Simulation summary

rhombohedral Cd$_{3}$Mg$_{2}$S$_{4}$Te in R3m by PET-MAD-S 1.6 (machine-learned potential) -> VRH shear modulus G 16.86 GPa, Young's modulus E in the Hill approximation 45.78 GPa, elastic stiffness coefficient c$_{11}$ 81.01 GPa, elastic stiffness coefficient c$_{12}$ 41.76 GPa, elastic stiffness coefficient c$_{13}$ 36.71 GPa, elastic stiffness coefficient c$_{33}$ 88.86 GPa
monoclinic Al$_{2}$GaB$_{2}$P$_{5}$ in Cm, +4.5% uniaxial strain along [010], other dimensions held by HSE06 -> mean nearest-neighbour (NN) spacing 2.132 Å, minimum first-shell coordination distance d$_{min}$ of Ga 2.339 Å, first-shell Ga bond distance (max.) 2.365 Å
monoclinic SrSnNb$_{2}$O$_{8}$ in C2/m by PBEsol -> Debye temperature Θ$_{D}$ from the average sound velocity 317.9 K
hexagonal SrRh$_{3}$Zn$_{2}$ in P6/mmm by r²SCAN+rVV10 -> N(E) within ~0.2 eV of E$_{F}$ 0.988 states/eV per atom